Within HSE06 hybrid DFT, Ti2CAs (space group R-3m) is found to have a density of states N(E) averaged over approximately EF ± 0.2 eV of 0.443 states/eV per atom and a Fermi-surface average of vF of 4.740 10⁵ m/s.

Within DFT (PBEsol), the (100) facet of MgAg2Cu (space group I4/mmm) (10.0 Å thick film) is found to have a density of states N(E) averaged over approximately EF ± 0.2 eV of 0.355 states/eV per atom.

Within DFT-LDA, the (110) surface of VPd3Cu2 (space group P4/mmm) (11.6 Å film) is found to have a density of states N(E) averaged over approximately EF ± 0.2 eV of 0.832 states/eV per atom.

The (001) facet of Cr3C (space group Pnma) (4.5 Å thick film) was studied in HSE06 hybrid DFT, where its density of states N(E) averaged over approximately EF ± 0.2 eV equals 0.339 states/eV per atom.

CsLiHgF6 (space group P312) was studied in r2SCAN meta-GGA, where its density of states N(E) averaged over approximately EF ± 0.2 eV equals 1.096 states/eV per atom.

Within rVV10, a nanosheet of Hf2ZrNbS8 (space group Pm) (number of layers: 2) is found to have a density of states N(E) averaged over approximately EF ± 0.2 eV of 0.368 states/eV per atom.

Within r2SCAN+rVV10, Ti4WCo3 (space group P4/mmm) is found to have a density of states N(E) averaged over approximately EF ± 0.2 eV of 0.899 states/eV per atom.

The (10-10) facet of Zr6PdSe2 (space group P-62m) (6.4 Å thick film) was studied in DFT (PBEsol), where its density of states N(E) averaged over approximately EF ± 0.2 eV equals 1.455 states/eV per atom.